(101)-oriented alpha-cristobalite SiO₂ with 4.9 Q3 Si-OH surface sites per nm², band of the wag of CH2 bonded to two C (mixed with the twist of CH2 bonded to C and N; rock of CH2 bonded to C and N; the lower in wavenumber of 2 such; one mode per cell) at the reacting site after the step O-H* + SiMe3(NC4H8) → O-SiMe2(NC4H8)* + CH4, cell covering 1.6 square nanometres by r2SCAN+rVV10 (remark: such values missed their lab check in r2SCAN+rVV10; the product may have lower forms) => harmonic frequency 1262 cm-1
bulk self-diffusion of tungsten by PBEsol (remark: the same calculation in r2SCAN missed its lab check; the path in the bulk is nearly flat, and its top is unsure) => migration barrier of the W self-interstitial 0.00 eV
MoF₆(ads) on Si-terminated t-MoSi₂(112) (I precoverage = 4.8 nm⁻²), 1.24 nm² of surface per periodic cell by rev-vdW-DF2 (remark: this method missed its lab check on clean surfaces; the surface itself rearranges; the layer rearranges into a higher form than its reference, and a lower one may exist; a ligand has nearly left the adsorbed molecule) => adsorption energy (negative values indicate binding) -1.03 eV, shift in adsorption energy vs. the clean surface (positive if weaker) 1.44 eV
[Au(HSO₄)(H₂O)₃]²⁺(aq), square planar, singlet, ligand bound by 1 sulfuryl O, protonated at sulfuryl O; ligand, in any protonation state: sulfate by B3LYP-D4/C-PCM with 12 explicit outer waters => average Au–O(sulphuryl) bond distance 2.014 Å, average Au–OH₂ bond length 2.005 Å, number of H-bonds donated to outer-shell waters 6, number of H-bonds accepted by the solute from the outer waters 1
gas-phase formation of SiCl₄ and CH₄ from SiCl₃CH₃ and HCl by protonolysis by r2SCAN-D4//ωB97X-D3(BJ) (remark: the same calculation in ωB97M-V missed its lab check on activation energies) => activation enthalpy ΔH‡ at 298 K for the singlet pathway from isolated reactants 193.2 kJ mol⁻¹
amorphous mixed oxide of indium, gallium and zinc in the atomic proportions 1:4:1, O atom (bonded to 1 In and 2 Ga; 3.62 Å from the defect) at interstitial H (charge +1; as a hydroxyl; nearest metals Ga at 2.4 Å, Ga at 2.6 Å, In at 2.6 Å, Zn at 2.8 Å and In at 3.3 Å) by LAK on r2SCAN geometries (remark: such values missed their lab check; a learned potential made the glass; includes a lasting rearrangement of the glass) => ¹⁷O NMR quadrupolar coupling parameter C_Q 4.82 MHz
AlTi (#123), CuAu-type (L1_0), uniaxial strain along the (100) plane normal, no lateral relaxation by RPBE => true tensile stress at 1.2% strain 1.97 GPa, true tensile stress at 3% strain 4.79 GPa, true tensile stress at 6% strain 9.04 GPa, true tensile stress at 9% strain 12.7 GPa, true tensile stress at 12% strain 15.6 GPa, true tensile stress at 15% strain 18.0 GPa
diffusion of C along the Σ3 (111) symmetric tilt grain boundary with a [11̄0] tilt axis in bcc Ta by PBEsol (remark: the same calculation in r2SCAN missed its lab check) => E_m(C_i) along [11̄0] 2.31 eV, E_m(C_i) along [112̄] 2.31 eV
bare Cu(111) surface, C atom (bonded to 2 C and Co, and to Cu of the surface) of intact adsorbed dicobalt hexacarbonyl tert-butylacetylene, adsorbed at a surface density of 0.67 × 10¹⁴ per cm² by PBEsol ΔSCF on r2SCAN+rVV10 geometries (remark: its lab check passed, but had no case like this; partly dissociated, with a bond stretched by over 18%) => C 1s binding energy (referenced to the Fermi level, calibrated to one measured line) 283.54 eV
GaAs(110), with one OH on each top Ga and one H on each top As, band of the O-H stretch of hydrogen-bonded OH bonded to Ga (one mode per cell) at the reacting site after the step O-H* + MoO2Cl2 → O-MoO2Cl* + HCl, 1.4 nm² cell by r2SCAN+rVV10 (remark: the product may have lower forms) => harmonic frequency 3635 cm-1, harmonic wavenumber with deuterium substituted for hydrogen 2648 cm-1
cubic O₃Y₂ (#206), Mnᵢ by DD-RSH-CAM => nearest-neighbour Mn–O distance, charge state -2 1.85 Å, nearest-neighbour Mn–O distance, charge state -3 1.84 Å
CH3I adsorbed on Pt(111) by rev-vdW-DF2 (remark: this method missed its lab check on binding energies) => adsorption Gibbs free energy ΔG_ads(T, p) at T = 200 °C and p = 10 Pa, harmonic approximation 0.08 eV, adsorption Gibbs free energy ΔG_ads(T, p) at T = 300 °C and p = 10 Pa, harmonic approximation 0.31 eV, adsorption Gibbs free energy ΔG_ads(T, p) at T = 400 °C and p = 10 Pa, harmonic approximation 0.53 eV